Computed values

Task: estimate the r2SCAN+rVV10 result for DyAlBr6 [P312] (remark: 4f moments left out).
Answer: net magnetization 0.00 μB/atom

Q: What does r²SCAN give for HfMoRu [P-3m1]?
A: The net magnetization is 0.00 μB/atom.

Task: estimate the r²SCAN result for Lu2CdS4 [I-42d].
Answer: net magnetization 0.00 μB/atom

Q: What does r²SCAN give for Na3Mn2P3 [Pmma]?
A: The net magnetization is 0.00 μB/atom.

Task: estimate the r²SCAN result for La3B2 [Cmmm].
Answer: net magnetization 0.00 μB/atom

Task: estimate the r2SCAN+rVV10 result for AuRhGe2S6 [Pc].
Answer: net magnetization 0.00 μB/atom

Q: What does r²SCAN give for Li2HfO3 [C2/c]?
A: The net magnetization is 0.00 μB/atom.

Task: estimate the r2SCAN+U result for MnF2 [R-3m] (remark: the magnetic order is undecided).
Answer: net magnetization 0.56 μB/atom

Task: estimate the r²SCAN result for Pd2ScO4 [I4_1/a].
Answer: net magnetization 0.00 μB/atom

Q: What does r2SCAN+rVV10 give for ScHg2Sn [Cmcm]?
A: The net magnetization is 0.00 μB/atom.

Q: What does r2SCAN+rVV10 give for Zn2Nb2Se5 [C2/m]?
A: The net magnetization is 0.00 μB/atom.

Q: What does r²SCAN give for Co3Pt7 [C2/m]?
A: The net magnetization is 0.88 μB/atom.

Task: estimate the r²SCAN result for Zr3FeC [Cmcm].
Answer: net magnetization 0.00 μB/atom

Q: What does r2SCAN+U+rVV10 give for BiCo2GaO5 [P2_1/c]?
A: The net magnetization is 0.00 μB/atom.

Q: What does r2SCAN+U give for Ni2TiSiO6 [P21/c] (remark: the magnetic order is undecided)?
A: The net magnetization is 0.20 μB/atom.

As measured, NiFeVO4 (spinel, Fd-3m) has a saturation moment per atom of 0.1 μB.
Q: What does r2SCAN+U give for NiFeVO4 [Imma] (remark: the magnetic order is undecided)?
A: The net magnetization is 0.71 μB/atom.

Q: What does r2SCAN+rVV10 give for LaNbV2Se5 [P21]?
A: The net magnetization is 0.00 μB/atom.

Q: What does r²SCAN give for SrCuRuO5 [C2/c]?
A: The net magnetization is 0.00 μB/atom.

Q: What does r²SCAN give for BaFeTe3 [P2_1/c]?
A: The net magnetization is 0.00 μB/atom.

Q: What does r²SCAN give for Be3SiB2 [Pn-3m]?
A: The net magnetization is 0.00 μB/atom.

Q: What does r2SCAN+rVV10 give for AlWO5 [P2_1/c]?
A: The net magnetization is 0.00 μB/atom.

Q: What does r²SCAN give for K4(S2)(CO3) [P-6m2]?
A: The net magnetization is 0.00 μB/atom.

Q: What does HSEsol give for Cs3NaAu2Bi2 [C2/m]?
A: The net magnetization is 0.00 μB/atom.

Q: What does r2SCAN+rVV10 give for Zn2CrS4 [R3m]?
A: The net magnetization is 0.29 μB/atom.

Task: estimate the r2SCAN+rVV10 result for AgGaSn2Bi4 [P2_1/m].
Answer: net magnetization 0.00 μB/atom

Task: estimate the r²SCAN result for MnIr [P6_3/mmc].
Answer: net magnetization 0.00 μB/atom

Q: What does r²SCAN give for HfCo2Be [Fm-3m]?
A: The net magnetization is 0.00 μB/atom.

Q: What does r²SCAN give for MgSc2TiS6 [R-3]?
A: The net magnetization is 0.00 μB/atom.

Task: estimate the r²SCAN result for Zr5B4 [Immm] (remark: the magnetic order is undecided).
Answer: net magnetization 0.08 μB/atom

Task: estimate the r2SCAN+rVV10 result for Si4SO10 [C2].
Answer: net magnetization 0.00 μB/atom

Task: estimate the r²SCAN result for HgCrO4 [Cmcm].
Answer: net magnetization 0.00 μB/atom

Task: estimate the r²SCAN result for Ta4Si [P2_1/m].
Answer: net magnetization 0.00 μB/atom